## CdSiAsP (I2₁2₁2₁), neutral P-site vacancy, 32-atom cell, μ_i = μ_i(pure element)
PBEsol+D3 results
remark: doubtful: it includes the strain energy of another functional's geometry
formation energy: 2.75 eV

## BaScIrO6 (P312), neutral Ba interstitial, 27-atom cell, from the pure elements
PBEsol results
formation energy: -4.52 eV